Simulation summary

Crystal  Space group  Case  Functional  Remark  Surface energy [J/m2]  lab value
intermetallic Ni3Fe (100) surface  I4/mmm  5.2 Å thick film  MACE-MPA-0 (machine-learned potential)  -  2.43  -
ε-Ag3Sn  Pmmn  (100) surface, 4.8 Å film  PET-MAD-S 1.6 (machine-learned potential)  -  0.68  -
intermetallic PdPt (100) surface  P4/nmm  5.5 Å thick film  PET-OMAD-S (machine-learned potential)  -  2.05  -
rutile VO2 (001) surface  -  5.7 Å thick film  RPBE  -  0.77  -
Ti2N2O (010) surface  Cc  5.1 Å thick film  DFT-PBEsol  -  1.41  -
C49 HfSi2 (001) surface  -  7.3 Å thick film  vdW-DF  doubtful: it includes the strain energy of another functional's geometry  1.33  -
wurtzite InAs (10-10) surface  P63mc  3.8 Å thick film  DFT-PBE  -  0.33  InAs (F-43m): surface energy 0.43 J/m² (single crystal, (110) face, indentation)
MnSiSb2 (11-20) surface  P3m1  4.0 Å thick film  PET-OMat-S (machine-learned potential)  -  0.43  -